Ba₂RuIrGa₆ (space group Fm3̄m, cubic), Sn dopant on a Ga site, 1 out of 24 by HSE06 hybrid DFT (remark: doubtful: this method may have relaxed the cell to another structure than the given one) → N(E) within ~0.4 eV of EF 0.227 states/eV per atom
W3Mo3Cr2N8 (space group P3m1), C substituting for N (site 8 of 8), 12.5% C by TASK → N(E) within ~0.4 eV of EF 0.432 states/eV per atom
Mo₃S₃I (space group R3̄, rhombohedral), neutral I monovacancy, 28-atom host supercell by r2SCAN meta-GGA → N(E) within ~0.4 eV of EF 0.565 states/eV per atom
Ba₂Sr₂Cu (space group P4/mmm, tetragonal), neutral Cu monovacancy, 30-atom host supercell by AM05 → N(E) within ~0.4 eV of EF 1.002 states/eV per atom
Zr₅Sc₃Pb₈ (space group Cm, monoclinic) by MS-B86bl → N(E) within ~0.4 eV of EF 0.503 states/eV per atom
PtNb₂S₄Se₂ (space group C2/m, monoclinic) by HSE06+D3(BJ) → N(E) within ~0.4 eV of EF 0.120 states/eV per atom
HfTi₄NbN₆ (space group P4mm, tetragonal) by DFT (PBEsol) → N(E) within ~0.4 eV of EF 0.409 states/eV per atom
LaGeI (space group P3̄m1, trigonal), neutral Ge interstitial, 24-atom host supercell by r2SCAN-L → N(E) within ~0.4 eV of EF 0.271 states/eV per atom
TiAl3-type Pd₃In (space group I4/mmm, tetragonal) by SCAN (remark: doubtful: the average over energy may be far from the value at the Fermi level itself, and can even change the other way) → N(E) within ~0.4 eV of EF 0.530 states/eV per atom
Pd₂Ag₅ (space group P1̄, triclinic), neutral Ag monovacancy (next to 6 Ag and 6 Pd), 28-atom host supercell by HISS → N(E) within ~0.4 eV of EF 0.200 states/eV per atom
2H-tantalum(IV) sulfide (space group P6₃/mmc, hexagonal), Gd dopant on a Ta site, with 12.5% gadolinium by r2SCAN+D3(BJ) → N(E) within ~0.4 eV of EF 0.389 states/eV per atom, spin polarisation near the Fermi level 8.90 %, net spin magnetization integrated over the cell 5.338 Bohr magnetons, highest spin magnetic moment among all atomic sites 6.984 Bohr magnetons
TiFeCoGa (space group F4̄3m, cubic) by DFT (PBEsol) → N(E) within ~0.4 eV of EF 0.376 states/eV per atom
Sc6Si2C (space group Fm-3m), Zr substituting for Sc, 1 in 24 by DFT (PBEsol) → N(E) within ~0.4 eV of EF 0.885 states/eV per atom
CoCuAl4 (space group P3m1), Ga substituting for Al (next to 9 Al and 3 Cu), 1 in 16 by r2SCAN+rVV10 → N(E) within ~0.4 eV of EF 0.395 states/eV per atom, spin polarisation near the Fermi level -22.61 %, net spin magnetization integrated over the cell 3.63 Bohr magnetons, highest spin magnetic moment among all atomic sites 1.048 Bohr magnetons
Nb₂V₃Ru (space group Cmmm, orthorhombic) by DFT-LDA → N(E) within ~0.4 eV of EF 0.979 states/eV per atom
Ti5Ta (space group P2/m) by TPSS → N(E) within ~0.4 eV of EF 1.597 states/eV per atom